{"formula": "the reaction Ir(cod)(Cp)* → Ir(cod)* + (Cp)* on Ir(111) precovered with 7.4 O per nm²", "case": "1.61 nm² cell, cod: 1,5-cyclooctadiene", "xc": "RPBE//rev-vdW-DF2", "remark": "any barrier to entering the layer is left out; DFT didn't follow the whole path", "energy of the transition state relative to the gas-phase reactant [eV]": 2.55}